| compound | space group | case | theory | remark | result |
|---|---|---|---|---|---|
| gaseous SiHMe2 | - | name: hydridodimethylsilicon | r²SCAN-D4//ωB97X-D3(BJ) | not checked against measurements | vertical ionization energy 7.79 eV; adiabatic ionization energy 6.84 eV; vertical electron affinity 0.19 eV; anion vertical detachment energy 1.28 eV |
| single F atom inserted into amorphous TiSi | - | in one cell, at the highest saddle of the easiest endless path, with nearby atoms Si 1.93, Ti 2.13, Ti 2.37, Ti 2.54 Å away, without zero-point energy | RPBE on rescaled r²SCAN geometries | not checked against measurements; for H in metallic glasses such barriers are mostly above the measured ones; a learned potential made the glass | activation energy of permeation (per atom, from F2 gas) -0.92 eV |
| loss of one Cl atom from adsorbed MoCl<sub>5</sub> to the Mo(110) surface, leaving MoCl<sub>4</sub>* and Cl*, at a zinc precoverage of 14.3 atoms per nm² | - | cell cross-section 1.12 nm^2 | optB88-vdW//rev-vdW-DF2 | the same calculation in rev-vdW-DF2 missed its lab check on clean surfaces' barriers; the clean surface's value is doubtful | energy of the transition state less that on the clean surface, both relative to the gas 3.48 eV |
| tin-doped HfO<sub>2</sub>, monoclinic P21/c polymorph, 18.8% cation-site doping | - | zero external stress, random alloy modelled by one Hf<sub>26</sub>Sn<sub>6</sub>O<sub>64</sub> SQS | DFT-LDA | not checked against measurements | shortest edge of the pseudocubic cell 5.057 Å; middle edge of the pseudocubic cell 5.124 Å; longest edge of the pseudocubic cell 5.241 Å |
| reaction cyclo[CH(SiH)CHCHCHCH]* → (Cp)* + SiH* on Si-terminated NiSi<sub>2</sub>(111) | - | - | RPBE//rev-vdW-DF2 | not checked against measurements | reaction energy (each species adsorbed separately) 0.12 eV |
| Br⁻ formation from gaseous GeOBr<sub>2</sub> by electron-induced ion-pair dissociation, leaving a rearranged GeOBr⁺ fragment | - | - | B2GP-PLYP-D3(BJ)//ωB97X-D3(BJ) | not checked against measurements | thermochemical threshold energy at 0 K 8.47 eV |
| reaction TiCpCl2* → TiCl2* + (Cp)* on N/Ti-terminated TiN(100) | - | - | RPBE//rev-vdW-DF2 | DFT didn't follow the whole path | activation barrier from the adsorbed reactant 1.42 eV |
| gas-phase reaction TaF5 + H2O → TaF4(OH) + HF | - | - | ωB97M-V//PBE0-D3(BJ) | not checked against measurements | reaction enthalpy at 298 K 24.5 kJ/mol; Gibbs energy of reaction at 298 K and 1 bar 22 kJ/mol; Gibbs energy of reaction at 500 K and 1 bar 20 kJ/mol; Gibbs energy of reaction at 700 K and 1 bar 18 kJ/mol |
| gas-phase ion-pair formation e⁻ + Ru(CO)4(PMe3) → Ru(CO)4⁻ + PMe3⁺ + e⁻ | - | - | B2GP-PLYP-D3(BJ)//ωB97X-D3(BJ) | not checked against measurements | thermochemical threshold energy at 0 K 7.92 eV |
| C in place of N at the 180° domain wall on (10-10) in wurtzite AlN | - | the zigzag inversion boundary IDB*, at +4% biaxial strain across the polar axis, charge -1, one defect per 94 Å² of wall, wall moving held flat | r²SCAN on r²SCAN+rVV10 geometries | not checked against measurements | barrier for the same area of wall without the defect 2.039 eV |
| wurtzite ZnO | P63mc | In on Zn's site, charge +1, no free-carrier scattering, 1e20 defects/cm³ | HSE06 (partly with r²SCAN force constants) + T-matrix and Boltzmann transport | the same calculation in r2SCAN missed its lab check on dopants that give free carriers; the defect's scattering is probably a little low | mean phonon-defect scattering rate from the force-constant change alone (1.5 THz) 0.47 ns⁻¹; mean phonon-defect scattering rate from the force-constant change alone (2 THz) 1.7 ns⁻¹; mean phonon-defect scattering rate from the force-constant change alone (3 THz) 22 ns⁻¹; mean phonon-defect scattering rate from the force-constant change alone (4 THz) 11 ns⁻¹ |
| freestanding (010)-oriented ZrO<sub>2</sub> thin film 12 cation layers thick, cut from the ferroelectric orthorhombic Pca2_1 phase | - | without surface passivation, polar axis along [001] | one-shot HSE06 on r²SCAN+rVV10 orbitals and geometries | not checked against measurements; the k-mesh can miss a band edge | electron affinity (from the bulk band edge, mean of both faces) 2.68 eV |
| uncovered (111) face of iridium | - | C atom (in C4H10NSi; bonded to 3 H and C; one of 2 alike) of reacted SiH3(NEt2) (split into C4H10NSi (on Ir) and 3 × H (on Ir)), adsorbed at a surface density of 0.98 × 10¹⁴ per cm² | r²SCAN on r²SCAN+rVV10 geometries | other products may be lower; the hole is probably overscreened in this small cell; a charge-transfer final state, so the main line may lie higher | Bader charge of C (with the core hole, counting its charge) -1.09 e; adsorbate's gain of Bader electrons with the core hole (which overstates the charge transfer) 0.41 |
| amorphous In-Ga-Zn oxide (In:Ga:Zn = 1:3:2) | - | O atom (neighbours Ga at 1.82 Å (which has 4 O), Zn at 1.87 Å (4 O), Ga at 1.88 Å (3 O); 3.06 Å from the defect) at an O vacancy (charge 0; the missing O was bonded to 3 Ga; nearest metals Ga at 1.4 Å, Ga at 1.7 Å, Ga at 1.9 Å, Zn at 3.5 Å and Zn at 3.5 Å) | r²SCAN | not checked against measurements; a learned potential made the glass; with the core hole its sign may differ | initial-state O 1s binding-energy shift (relative to its element's mean in the defect-free film) -0.17 eV; initial-state O 1s binding-energy shift (relative to the same atom without the defect) -0.37 eV |
| α-Al2O3 | R-3c | Li on Al's site, charge -2, no free-carrier scattering, 1e20 defects/cm³, averaged over directions | HSE06 (partly with r²SCAN force constants) + T-matrix and Boltzmann transport | the same calculation in r2SCAN missed its lab check on dopants that give free carriers | lattice thermal conductivity at 300 K (with only the defect's mass change) 36.3 W/(m K) |
| a-Al<sub>2</sub>O<sub>3</sub> on a-Si<sub>3</sub>N<sub>4</sub> | - | N atom (bonded to 3 Si at 1.68 to 1.75 Å; 3.9 Å into the amorphous Si3N4 from the interface) in a stack | r²SCAN ΔSCF on HSE06 geometries | atoms' shifts narrowly missed their lab check; one small model of the interface | core-level N 1s binding-energy shift (relative to the mean line inside the amorphous Si3N4) 0.12 eV |